First-principles data

| Crystal | Symmetry | Method | Remark | Result |
|---|---|---|---|---|
| monoclinic La2Fe2AlSiC | Cm | HISS | - | calculated band gap 0.0 eV |
| Sc2Al3N5 | Imm2 | DFT (r2SCAN) | doubtful | mean electron effective mass 0.84 electron masses |